DFT-LDA predicts that CsAs4N3O6 (P6/mmm) has a volume of 16.6 Å³ per atom.